Simulation summary

Crystal	Symmetry	Case	Functional	Remark	Result
MoSi2	I4/mmm	(211) surface plane, outer planes as cut: Mo/Si/Si/Mo at depths of 0.0/0.5/0.9/1.4 Å, axes: 3.2 × 3.2 × 7.9 Å	r2SCAN+rVV10//rev-vdW-DF2	not checked against measurements	surface energy σ (at mid-range chemical potentials) 3.35 J/m2
gaseous ZnEt(SH)⁺	-	doublet, cation of: ethyl(sulfanyl)zinc	ωB97X-D3(BJ)	-	Hirshfeld charge q(Zn) 0.65 e; net Hirshfeld charge on the Et ligand 0.38 e; q_Hirshfeld(SH) -0.03 e; Hirshfeld spin population ρ_spin(Zn) 0.15; Hirshfeld ρ_spin(C₂H₅) 0.72; Hirshfeld spin population on the sulfanyl ligand 0.13
polar orthorhombic (Pca21) HfO2 with Al on 12.5% of the cation sites and compensating vacancies on 3.12% of the O sites	-	(111) film at 0% biaxial strain, one quasi-random Hf28Al4O62 cell, single domain, axis 1 the long one and 3 along the polarization as counted from fluorite	DFT (r2SCAN)	not checked against measurements; a more distorted form of the stress-free polar phase is lower	second-order elastic constant C44 85 GPa; second-order elastic constant C55 35 GPa; second-order elastic constant C66 91 GPa
encounter complex of MoBr4 and Si2H6 en route to the oxidative-addition product Mo(SiH3)2Br4 in the gas phase	-	spin triplet	ωB97M-V//ωB97X-D3(BJ)	not checked against measurements	relative enthalpy ΔH at 298 K (isolated reactants taken as zero) -11.2 kJ mol⁻¹
gaseous bis(1-dimethylamino-2-propoxo)nickel (Ni(dmap)2)	-	C atom (bonded to 2 H, N and C; one of 2 alike), gas phase, single molecule	r2SCAN ΔSCF on r2SCAN+rVV10 geometries	its lab check passed, but lacked some of these elements	vacuum-referenced C 1s core-level binding energy calibrated against one experimental peak 290.83 eV; ΔEB(C 1s) relative to C bound to 4 H in CH4(g) -0.01 eV; initial-state contribution to the carbon 1s chemical shift from carbon with 4 bonded hydrogen neighbours in CH4 vapour 1.20 eV; core-hole screening part of the C 1s CLS relative to C coordinated to 4 H in an isolated CH4 molecule -1.21 eV
diamond cubic Si	Fd-3m	interstitial N, lowest-energy configuration for each charge state	hybrid DFT (HSE06)	-	ΔE_form at ε_vol = -1.5% (hydrostatic), q = -1, EF at VBM 92 meV; ΔE_form at ε_vol = +1.5% (hydrostatic), q = -1, EF at VBM -94 meV; formation energy shift for q = -1 at EF = EV under +2% in-plane biaxial strain on (001), energetically preferred orientation -334 meV; ΔE_form (-1% strain, uniaxial stress ∥ [110], q = -1, EF at VBM, most stable orientation) -99 meV; ΔE_form (+1% strain, uniaxial stress ∥ [110], q = -1, EF at VBM, most stable orientation) -138 meV
amorphous Ga-Zn oxide (Ga:Zn = 1:5)	-	O atom (of those within 4 Å) whose 1s level changes most at an O vacancy (charge 0)	HSE06 ΔSCF on r2SCAN geometries	not checked against measurements; a learned potential made the glass	site-averaged O 1s CLS (8 sites, site BE minus mean O BE in the defect-free film) -0.30 eV; lowest of 8 site-resolved oxygen 1s binding-energy shifts, with the oxygen mean in the defect-free film taken as zero -0.90 eV; highest O 1s core-level shift among 8 sites, relative to the mean O 1s binding energy of the defect-free film 0.33 eV; intersite spread in the chemical shift of the O 1s photoelectron binding energy (1σ, 8 sites) 0.41 eV
InP	F-43m	under a constant hydrostatic pressure of 4 GPa, in tension along [111], other stresses relaxed, stress and strain counted from the hydrostatic state	DFT (r2SCAN)	-	σ_true at 1% tensile strain 1.19 GPa; σ_true at 2.5% tensile strain 3.00 GPa; σ_true at 5% tensile strain 5.97 GPa; σ_true at 7.5% tensile strain 8.92 GPa; σ_true at 10% tensile strain 11.6 GPa; σ_true at 12.5% tensile strain 14.0 GPa
the reaction COOH* → CO2* + H* on Ru/Si-terminated CsCl-type RuSi(110)	-	-	r2SCAN+rVV10//rev-vdW-DF2	the same calculation in rev-vdW-DF2 missed its lab check	activation energy from the adsorbed reactant 1.24 eV
4H-SiC(0001), with one H on each top Si atom	-	surface Si atom (bonded to 3 C, and to O of the adsorbate; level with the adsorbate-free surface's top heavy atom) beside reacted N2O (split into N2 (with no bond to the surface) and OH (with H from the slab, on Si)), coverage 1.02 per nm²	r2SCAN ΔSCF on r2SCAN+rVV10 geometries	other products may be lower	Si 2p3/2 core-level binding energy (CLBE, from the surface's pre-adsorption vacuum level, aligned to one measured peak) 106.00 eV; EB(Si 2p3/2) − EB(substrate Si 2p3/2) 0.37 eV; Si 2p3/2 initial-state shift vs. the substrate line -0.02 eV; final-state component of the Si 2p3/2 CLS (referenced to the substrate line) 0.39 eV
a single Ti adatom on monolayer 1T-HfS2	-	-	r2SCAN+rVV10	may depend on the cell and k-mesh	adatom–S bond length (shortest) at the most stable site 2.34 Å; height above the topmost atom of the clean surface at the most stable adsorption site 0.93 Å; Bader charge at the most stable site 1.32 e; absolute Hirshfeld spin moment of the adatom at its most stable site 1.55 μB
bond scission in a free Mo(C4H6)(CO)2 molecule to form Mo(C4H6)(CO) and CO	-	ligand: butadiene	r2SCAN-D4//ωB97X-D3(BJ)	not checked against measurements	bond dissociation energy at 0 K 2.16 eV
hydroxylated (-111) face of monoclinic-phase HfO2 with singly coordinated OH at 2.3 nm⁻² and bridging OH at 2.3 nm⁻²	-	band of the O-H stretch of hydrogen-bonded OH bonded to two Hf (one mode per cell) at the reacting site after the step O-H* + SiMe3Cl → O-SiMe3* + HCl, A_cell = 1.3 nm²	rev-vdW-DF2	not checked against measurements; the product may have lower forms	infrared intensity I⊥ (per cell, field perpendicular to the surface plane) 50 km/mol
pristine (100) surface of TiN	-	inhibitor layer of butanoic acid (bound by nPrCOOH → C4H7O2* + ½ H2), slab cell with a surface area of 1.78 nm²	optB88-vdW//r2SCAN+rVV10	r2SCAN+rVV10 missed its lab check on layers' densities and losses; its electronic state is in doubt	reaction energy per added molecule from 0 to 0.6 per nm² -2.51 eV; reaction energy per added molecule from 0.6 to 1.1 per nm² -2.62 eV; reaction energy per added molecule from 1.1 to 1.7 per nm² -2.65 eV; reaction energy per added molecule from 1.7 to 2.2 per nm² -2.73 eV; reaction energy per added molecule from 2.2 to 3.4 per nm² -2.78 eV; reaction energy per added molecule from 3.4 to 3.9 per nm² -2.60 eV
an isolated pair of neutral Ge and Sr atoms	-	lowest electronic state found, spin-unrestricted	scalar-relativistic Hartree-Fock	unlike r2SCAN's	Nα − Nβ at R = 0.8 Å 4; Nα − Nβ at R = 2 Å 2
IrSi	Pnma	free-standing [100] nanowire (d = 0.95 nm), modeled as a periodic Ir14Si14 cell of 28 atoms	DFT (r2SCAN)	this method missed its lab check on elements' work functions	WF 4.99 eV
bare platinum(111)	-	reaction Ru(tmm)(CO)3 → Ru(tmm)(CO)2* + CO* (Ru(tmm)(CO)3 = tricarbonyl(trimethylenemethane)ruthenium) at a full inhibitor layer of butanethiol (bound by BuSH → C4H9S* + ½ H2; 5.4 per nm²), less one molecule per cell,, in-plane cell area 1.67 nm², pressure of the gas 10 Pa	transition-state theory on r2SCAN+rVV10	not checked against measurements; a higher saddle may lie on the way; from a constrained structure, not a true saddle; with estimated vibrations	log10(ν / s⁻¹) of the reaction out of the adsorbed state at 250 °C 11.8; log10 of the forward rate constant from the adsorbed state (s⁻¹) at 250 °C 6.7
Li interstitial inside the layer of free-standing monolayer 2H-WSe2	-	-	dielectric-dependent range-separated hybrid r2SCAN	a further charge may be stable	most positive stable charge state 0.00 e; most negative thermodynamically stable charge -1 e
CH3O on Ru(0001)	-	-	rev-vdW-DF2	-	shortest adsorbate-to-substrate O–Ru bond distance 2.15 Å; length of the C–H bond in the adsorbed state 1.10 Å; length of the C–O bond in the adsorbed state 1.44 Å
pair of neutral Mn and Br atoms in vacuum	-	lowest electronic state found, head-on collision, vs. center-of-mass energy	scalar-relativistic r2SCAN	not checked against measurements	distance of closest approach at 1 eV 1.744 Å; distance of closest approach at 3 eV 1.663 Å; distance of closest approach at 10 eV 1.499 Å; distance of closest approach at 30 eV 1.287 Å; distance of closest approach at 100 eV 1.023 Å; distance of closest approach at 300 eV 0.795 Å
gaseous TiF(NH3)	-	name: amminefluorotitanium	r2SCAN-D4//ωB97X-D3(BJ)	not checked against measurements; a ground state's spin is unsure	ionisation energy (vertical) 6.11 eV; first adiabatic ionization energy 5.98 eV; E(neutral) − E(anion) with both at the neutral equilibrium geometry 0.44 eV; AEA 0.49 eV
gaseous BOBr	-	name: bromooxoboron	binary-encounter-Bethe (BEB) theory on Hartree-Fock orbitals with an ωB97M-V threshold	not checked against measurements	maximum total electron-impact ionization cross section 6.20 Å²; electron energy at the peak of the ionisation cross section 78 eV
H12Si108 model of a-Si:H with 10% H	-	reaction Si-Si + NH3 → Si-NH2 + H-Si of one molecule with one Si-Si bond, attack on Si bonded to 4 Si at one representative 2.37 Å bond, displacing Si bonded to 4 Si at 90°, 96° and 116° to the breaking bond	PBE0-D3(BJ) on r2SCAN+rVV10 geometries	barely checked against measurements; a learned potential made the glass; some cells of the glass have a lower form; probably about 0.2 eV too low, to judge by coupled cluster on molecules; the highest of 2 saddles	reaction barrier measured from the free molecule and the empty glass 2.47 eV
interstitial F at the Σ11 (113)[1-10] symmetric tilt grain boundary in L12 Al3Sc	-	solute coverage of one atom per 1.11 nm²	DFT-PBEsol	not checked against measurements	change in ideal work of separation per segregant atom, Rice-Wang thermodynamic model, segregant at its most favourable site on either fracture surface (negative if embrittling) -1.67 eV